First-principles data

Crystal	System	Method	Remark	Zinc-67 quadrupolar coupling C_Q [MHz]
amorphous InGaZnO4	Zn atom (bonded to 4 O; 2.97 Å from the defect) at an O vacancy holding two H (charge +2; as one H on metal and a hydroxyl; the missing O was bonded to 1 In, 1 Ga and 1 Zn; nearest metals Ga at 1.8 Å, In at 2.4 Å, Zn at 2.5 Å, Zn at 3.0 Å and Ga at 3.6 Å)	HSE06 on r2SCAN geometries	such values missed their lab check; a learned potential made the glass	21.2